DFT results

wurtzite GaN, B–Mn defect pair (B_Ga–Mn_Ga), charge -1, spin 5/2, about C1 symmetry, nucleus: Ga with 4 N at 1.91 to 1.96 Å, 3.17 Å from the atom with the most spin, mean of 2 alike by r²SCAN on HSE06 geometries (remark: the isotropic part lacks core polarization; in a test radical the isotropic part was over 25% off the all-electron value) => Fermi contact term for ⁶⁹Ga 10.1 MHz, ⁶⁹Ga anisotropic hyperfine parameter b (A∥ = a + 2b) 0.62 MHz